Calculated properties

With r2SCAN+U, we obtain for CaVO2 (R-3m) a net moment of 0.00 μB per atom.